DFT results

[PBEsol molecular dynamics] bare W(100), one impact of a neutral 25 eV He atom, incident along the normal, on a line that passes 1.46 Å from W at the top and 1.59 Å from W at the top, slab at 0 K (remark: not checked against measurements; the slab relaxed to another structure in this functional; one trajectory, not a mean): number of the slab's bonds left broken = 0.00
[r²SCAN molecular dynamics] clean (111)-oriented platinum surface, one impact of a neutral 6.8 eV Xe atom, incident angle 45° (0° = normal), undeflected path 1.30 Å from one Pt and 0.93 Å from a second, both in the topmost layer, sample at 0 K (remark: not checked against measurements; one trajectory, not a mean): number of the slab's bonds left broken = 0.00